Simulation summary

Compound & Space group & Method & Result \\
\hline
B2NAs & P-3m1 & rev-vdW-DF2 & E_form 1.25 eV atom⁻¹ \\
Zr2SiGeO8 & Pmmm & r²SCAN & electron effective mass 0.42 m0 \\